- PtCu2 (I41/amd): r2SCAN permittivity at 633 nm (ε1) -12, permittivity at 633 nm (ε2) 20